## InNb₃ (Cmcm, No. 63)
r2SCAN results
unscreened Drude ħω_p: 3.03 eV
minimum principal-axis bare plasma energy ħω_p,min: 2.77 eV
lowest plasmon energy: 19.36 eV
−ε′/ε″ (633 nm): 0.01
αs (opaque sample): 40 %
fraction of daylight transmitted by a 10-nm-thick film: 19 %

## RuCaBa₃O₆ (R3̄c, No. 167)
HSE06 results
calculated Eg^dir: 1.83 eV